Calculated properties

MS1 run on cubic V6CrGe (space group Pm-3), +2.4% uniaxial deformation along [001] finished: density of states N(E) averaged over approximately E_F ± 0.2 eV = 0.836 states/eV per atom
PBEsol run on cubic NbFe2 (space group Fd-3m) finished: density of states N(E) averaged over approximately E_F ± 0.2 eV = 1.371 states/eV per atom, DOS spin polarization near E_F = -3.09 %, largest atomic spin magnetic moment = 0.990 μ_B
PET-OMat-S+D3(BJ) (machine-learned potential) run on chalcopyrite ZnSiP2 (space group I-42d), (001) in-plane biaxial strain of +1.6% finished: volume per atom = 18.9 Å^3/atom
PET-OMAD-S+D3(BJ) (machine-learned potential) run on trigonal MgCd3Zn2S6 (space group P3m1) finished: shear modulus (VRH average) = 18.66 GPa, Young's modulus (Voigt–Reuss–Hill average) = 51.27 GPa, elastic constant C11 = 90.49 GPa, elastic constant C12 = 54.79 GPa, elastic constant C13 = 51.08 GPa, elastic constant C33 = 116.7 GPa